Calculated properties

With RPA@r2SCAN, we obtain for NbMoAl2 (space group P4mm, #99) an E_mix (ref. MoAl and NbAl, both P4/nmm) of 3.527 meV atom⁻¹.